methyl-terminated OSG (SiCOH) with Me/Si ≈ 0.67 (Si27C18O45H54 cell), reaction Si-CH3 + HF → Si-F + CH4 of one molecule with one Si-CH3 bond, a single 1.84 Å bond, picked for its low product energy, between the attacked Si (bound to 3 O, 1 C) and the leaving C (bound to 3 H, 1 Si, angles to the bond 107°, 112°, 113°); PBE0-D3(BJ) on r²SCAN+rVV10 geometries (remark: the same calculation in r2SCAN+rVV10 missed its lab check on reaction energies; the glass is a bond-switching model); ΔE_rxn (vs. free molecule + empty glass, by-product removed to the gas phase, negative = favourable) -1.57 eV
detachment of NH from surface-bound Hf(NH), with both NH and Hf staying adsorbed, on Hf/N-terminated HfN(100); harmonic transition-state theory on optB88-vdW//rev-vdW-DF2 (remark: the same calculation in rev-vdW-DF2 missed its lab check on barriers; the program warned about an electronic state); log10 kf(200 °C) in s⁻¹ -12.0; log10 kf(300 °C) in s⁻¹ -7.8; log10 kf(400 °C) in s⁻¹ -4.8; log10 of the reverse rate coefficient in s⁻¹ per surface site at 300 °C, for unit coverages of the reacting species 10.1
reaction Hf(N(CH3)2)* + H* → Hf* + HN(CH3)2* on Si-terminated HfSi(210) (axes b < c < a); harmonic transition-state theory on RPBE//rev-vdW-DF2 (remark: only an estimate, as no saddle converged); log10 of the reverse rate coefficient in s⁻¹ per surface site at 300 °C, for unit coverages of the reacting species 6.6
Y/Nb co-substituted Pca2₁ HfO2 (Y on 6.25% of cation sites, Nb on 6.25% of cation sites), (001) film, -2% epitaxial strain, one Hf28Y2Nb2O64 SQS supercell; r²SCAN+rVV10; mass per unit volume 10.216 g cm⁻³; effective polar phonon wavenumber 324 cm-1
aqueous-phase scission of the silicon–oxygen bond in Si(OH)3-OSiH3 (a molecular model for SiO2) by the F⁻ ion, 3 additional explicit H₂O, etchant at 1 mol L⁻¹, associative reaction path; PBE0-D3(BJ)/SMD//B3LYP-D4 (remark: this method missed its lab check); Gibbs free energy of activation ΔG‡ at 25 °C for the greatest climb from the reactants or any previously reached minimum 58.0 kJ/mol; per-bond log10 TST rate (rate in s⁻¹) for 1 M etchant at T = 25 °C 2.6
gas-phase dissociative ionization e⁻ + SiF2(OSiMe3) → SiF(OSiMe3) + F⁺ + 2 e⁻; B2GP-PLYP-D3(BJ)//ωB97X-D3(BJ) (remark: not checked against measurements); Eth (thermochemical, 0 K) 21.96 eV
wurtzite GaN with B on 4.17% of the cation sites, (0001) film at +1% biaxial strain, one quasi-random Ga46B2N48 cell; r²SCAN+rVV10 (remark: not checked against measurements); static dielectric constant perpendicular to c at fixed strain 10.01; clamped static relative permittivity along the c axis 10.74
w-Al0.67Sc0.33N:Gd with Gd at 16.7% of cation sites, stress-free, single Al24Sc16Gd8N48 special quasirandom structure, lowest-barrier path found without constraints for polarization reversal in 48 formula units; r²SCAN (remark: not checked against measurements); barrier height for polarization switching 42.6 meV per formula unit